DFT results

[LAK on r²SCAN geometries] amorphous InGaZnO4 (cooled at 270 K/ps), Ga atom (bonded to 4 O; 3.12 Å from the defect) at an O vacancy holding two H (charge 0; as two H on metals; the missing O was bonded to 2 In and 2 Zn; nearest metals Zn at 1.8 Å, Zn at 2.0 Å, In at 2.2 Å, Ga at 3.4 Å and Ga at 3.5 Å) (remark: such values missed their lab check; a learned potential made the glass; includes a lasting rearrangement of the glass): quadrupole coupling C_Q of ⁷¹Ga = 15.4 MHz